Calculated properties

amorphous MoO3 slab with a surface OH density of 4.1 per nm², modeling the native oxide on molybdenum, reaction [C4H9S]* + Ru(tmm)(CO)3 → [C4H9S]Ru(tmm)(CO)2* + CO (Ru(tmm)(CO)3 = tricarbonyl(trimethylenemethane)ruthenium) at a full inhibitor layer of butanethiol (bound by BuSH + OH* → C4H9S* + H2O; 4.1 per nm²), 1.46 nm² cell, gas at 10 Pa / transition-state theory on r²SCAN+rVV10 (remark: not checked against measurements; from a constrained structure, not a true saddle; one patch of a glass that a learned potential made; with estimated vibrations) / log₁₀ of the net reaction rate per surface site (s⁻¹) at 150 °C, side reactions ignored: -20.3 / log₁₀ of the net reaction rate per surface site (s⁻¹) at 250 °C, side reactions ignored: -16.3 / log₁₀ of the net reaction rate per surface site (s⁻¹) at 350 °C, side reactions ignored: -13.6
pristine W(110), reaction [C4H9S]* + Hf(MeCp)2Me2 → Me* + [C4H9S]Hf(MeCp)2Me (Hf(MeCp)2Me2 = dimethylbis(methylcyclopentadienyl)hafnium) at a full inhibitor layer of butanethiol (bound by BuSH → C4H9S* + ½ H2; 6.1 per nm²), 1.48 nm² cell, gas at 10 Pa / transition-state theory on r²SCAN+rVV10 (remark: not checked against measurements; a structure isn't fully relaxed; an inhibitor lifts off the surface, over an unknown barrier; from a constrained structure, not a true saddle; the final products' energy is unknown; with estimated vibrations) / log₁₀ of the net reaction rate per surface site (s⁻¹) at 150 °C, side reactions ignored: -56.6 / log₁₀ of the net reaction rate per surface site (s⁻¹) at 250 °C, side reactions ignored: -46.4 / log₁₀ of the net reaction rate per surface site (s⁻¹) at 350 °C, side reactions ignored: -39.5
pristine Cu(111), reaction [C3H2N2]H* + HfCl4 → [C3H2N2]HfCl3* + HCl at a full inhibitor layer of imidazole (bound by imidazole → C3H3N2* + ½ H2; 6.1 per nm²), 1.48 nm² cell, gas at 10 Pa / transition-state theory on optB88-vdW//r²SCAN+rVV10 (remark: not checked against measurements; with estimated vibrations) / log₁₀ of the net reaction rate per surface site (s⁻¹) at 150 °C, side reactions ignored: -20.1 / log₁₀ of the net reaction rate per surface site (s⁻¹) at 250 °C, side reactions ignored: -16.2 / log₁₀ of the net reaction rate per surface site (s⁻¹) at 350 °C, side reactions ignored: -13.6
a-SiO2 slab with 4.1 surface OH per nm², reaction O-[C3H9Si]* + Cu(dmap)2 → O-Cu(dmap)* + [C3H9Si]dmap (Cu(dmap)2 = bis(1-dimethylamino-2-propoxo)copper) at a full inhibitor layer of (dimethylamino)trimethylsilane (bound by SiMe3(NMe2) + H* → SiC3H9* + C2H7N; 2.8 per nm²), less one molecule per cell,, 1.45 nm² cell, gas at 10 Pa / transition-state theory on rev-vdW-DF2//r²SCAN+rVV10 (remark: not checked against measurements; an unconfirmed saddle; one patch of a glass that a learned potential made; the slab has a lower form; with estimated vibrations) / log₁₀ of the net reaction rate per surface site (s⁻¹) at 150 °C, side reactions ignored: -19.6 / log₁₀ of the net reaction rate per surface site (s⁻¹) at 250 °C, side reactions ignored: -16.5 / log₁₀ of the net reaction rate per surface site (s⁻¹) at 350 °C, side reactions ignored: -14.4
a-HfO2 slab with 6.7 surface OH per nm², reaction O-H* + HfCl4 → O-HfCl3* + HCl at a full inhibitor layer of butyl(dimethylamino)dimethylsilane (bound by SiMe2(nBu)(NMe2) + H* → SiC6H15* + C2H7N; 2.5 per nm²), less one molecule per cell,, 1.19 nm² cell, gas at 10 Pa / transition-state theory on ωB97M-V//r²SCAN+rVV10 (remark: not checked against measurements; one patch of a glass that a learned potential made; with estimated vibrations) / log₁₀ of the net reaction rate per surface site (s⁻¹) at 150 °C, side reactions ignored: -0.9 / log₁₀ of the net reaction rate per surface site (s⁻¹) at 250 °C, side reactions ignored: 1.8 / log₁₀ of the net reaction rate per surface site (s⁻¹) at 350 °C, side reactions ignored: 3.4
wurtzite CoO(0001) with 5.7 bridging OH per nm² (a model of cobalt's native oxide), reaction C3H9Si* + H2 → C3H10Si + H* at a full inhibitor layer of (dimethylamino)trimethylsilane (bound by SiMe3(NMe2) + H* → SiC3H9* + C2H7N; 2.8 per nm²), 1.40 nm² cell, gas at 10 Pa / transition-state theory on optB88-vdW//r²SCAN+rVV10 (remark: r2SCAN+rVV10 missed its lab check on layers' densities and losses; this method nearly closes the oxide's gap; with estimated vibrations) / log₁₀ of the net reaction rate per surface site (s⁻¹) at 150 °C, side reactions ignored: -15.2 / log₁₀ of the net reaction rate per surface site (s⁻¹) at 250 °C, side reactions ignored: -11.7 / log₁₀ of the net reaction rate per surface site (s⁻¹) at 350 °C, side reactions ignored: -9.3 / log₁₀ of the net reaction rate per surface site (s⁻¹) at 450 °C, side reactions ignored: -7.6
TiN(111), with a full layer of O in the places of the next N, and H on one O in three, carrying the product of O-H* + MoOCl4 → O-MoOCl3* + HCl, reaction MoOCl3* + H2 → MoHCl3(OH)*, 0.93 nm² cell, gas at 10 Pa / transition-state theory on rev-vdW-DF2//r²SCAN+rVV10 (remark: not checked against measurements; other bonds change too; the precursor's own reaction is doubtful; the product can fall back, so it assumes a further step that takes 1 s; with estimated vibrations) / log₁₀ of the net reaction rate per surface site (s⁻¹) at 150 °C, side reactions ignored: -15.8 / log₁₀ of the net reaction rate per surface site (s⁻¹) at 250 °C, side reactions ignored: -14.9 / log₁₀ of the net reaction rate per surface site (s⁻¹) at 350 °C, side reactions ignored: -14.4 / log₁₀ of the net reaction rate per surface site (s⁻¹) at 450 °C, side reactions ignored: -14.0
pristine Ru(10-10), reaction MoO2Cl2 → MoO2Cl* + Cl* at a full inhibitor layer of aniline (bound by aniline → C6H6N* + ½ H2; 3.3 per nm²), less one molecule per cell,, 0.92 nm² cell, gas at 10 Pa / transition-state theory on r²SCAN+rVV10 (remark: not checked against measurements; from a constrained structure, not a true saddle; r2SCAN+rVV10's magnetism here may be an artefact; the product can fall back, so it assumes a further step that takes 1 s; with estimated vibrations) / log₁₀ of the net reaction rate per surface site (s⁻¹) at 250 °C, side reactions ignored: -4.8 / log₁₀ of the net reaction rate per surface site (s⁻¹) at 400 °C, side reactions ignored: -3.7 / log₁₀ of the net reaction rate per surface site (s⁻¹) at 550 °C, side reactions ignored: -3.1
Si(100)-(2×1), with one NH2 and one H on each dimer, and every NH2 on the same side of the row, reaction Si-H* + Ru(tmm)(CO)3 → Si-Ru(CO)3(tmm·H)* (Ru(tmm)(CO)3 = tricarbonyl(trimethylenemethane)ruthenium), 1.18 nm² cell, gas at 10 Pa / transition-state theory on r²SCAN+rVV10 (remark: this method missed its lab check on sticking probabilities; from a constrained structure, not a true saddle; the product can fall back, so it assumes a further step that takes 1 s; with estimated vibrations) / log₁₀ of the net reaction rate per surface site (s⁻¹) at 150 °C, side reactions ignored: -16.3 / log₁₀ of the net reaction rate per surface site (s⁻¹) at 250 °C, side reactions ignored: -13.5 / log₁₀ of the net reaction rate per surface site (s⁻¹) at 350 °C, side reactions ignored: -11.5 / log₁₀ of the net reaction rate per surface site (s⁻¹) at 450 °C, side reactions ignored: -10.7
amorphous Si3N4 with 4.3 NH2 and 4.3 NH per nm², carrying the product of N-H* + Ru(cymene)(chd) → N-Ru(cymene)(chd·H)*, reaction Ru(cymene)(chd·H)* + H2 → Ru(chd·H)(H2)* + cymene (with the co-reactant's H-H bond parted), 1.16 nm² cell, gas at 10 Pa / transition-state theory on r²SCAN+rVV10 (remark: not checked against measurements; a lower path may exist; crowded by its periodic images; its edge-sharing tetrahedra may be unusually reactive; one patch of a glass that a learned potential made; the reference surface relaxed to a lower form; the saddle covers only part of the step; the slab has a lower form; the surface rearranged as it relaxed; with estimated vibrations) / log₁₀ of the net reaction rate per surface site (s⁻¹) at 150 °C, side reactions ignored: -6.1 / log₁₀ of the net reaction rate per surface site (s⁻¹) at 250 °C, side reactions ignored: -4.4 / log₁₀ of the net reaction rate per surface site (s⁻¹) at 350 °C, side reactions ignored: -3.3 / log₁₀ of the net reaction rate per surface site (s⁻¹) at 450 °C, side reactions ignored: -2.5